MoTa₆ [I4/mmm, No. 139] was studied in PET-OMat-S (machine-learned potential), where its volume equals 18 Å³/atom. Cd₂HgTe₅Zn₂ [R3m, No. 160] (R3m chemical order, 20% hetero-pairs) was studied in Stillinger-Weber (force field), where its volume equals 32 Å³/atom. A15 PdV₃ [Pm-3n, No. 223] was studied in BEEF-vdW, where its density of states within about 0.2 eV of the Fermi level equals 1.648 states/eV per atom. CuFe₂InS₄ [I-42m, No. 121] (biaxially strained by +0.75% in the (001) plane) was studied in PBEsol, where its calculated band gap equals 0.0 eV. Within r2SCAN, Hf2Ir2Co2InZn [P-4m2] is found to have a density of 13.71 g/cm³, a mean distance to the nearest neighbour of 2.694 Å, a lattice constant a of 4.548 Å, a lattice constant c of 6.087 Å and a mean distance from the Zn site to its 14 nearest neighbours of 2.910 Å. fluorite-type magnesium dihydride was studied in r2SCAN, where its density equals 1.670 g/cm³, its mean distance to the nearest neighbour equals 2.041 Å, its lattice constant a equals 4.713 Å and its mean distance from the H site to its 4 nearest neighbours equals 2.041 Å. Experiment gives MgH2 (tetragonal, P42/mnm) a density of 1.45 g/cm³ (298 K). MnS₂Se₂W [P-3m1, No. 164] was studied in r²SCAN+rVV10, where its density of states within about 0.2 eV of the Fermi level equals 0.319 states/eV per atom, its spin polarisation near the Fermi level equals 23.16 % and its largest spin moment on one atom equals 3.203 μB. Within OFR2, MnAl [P4/mmm] (+3% uniaxial strain along [110]) (remark: doubtful: the cell isn't fully relaxed) is found to have a magnetic moment of 1.2 μB/atom. Within MACE-MPA-0 (machine-learned potential), Ag₂HgS₂Se₂Sn [P1, No. 1] is found to have a volume of 27 Å³/atom. Within PBEsol, Fe₂Pd₂Pt₃ [C2/m, No. 12] (spin spiral, turn angle 120°) is found to have a mean distance to the nearest neighbour of 2.665 Å. ordered Ge₁.₅Si₀.₅C [Cm, No. 8] (pressurized to 2.5 GPa) was studied in r2SCAN, where its volume equals 14 Å³/atom. AlCuO₈W₂ [P-3m1, No. 164] was studied in PBEsol, where its electron effective mass equals 2.27 m_e.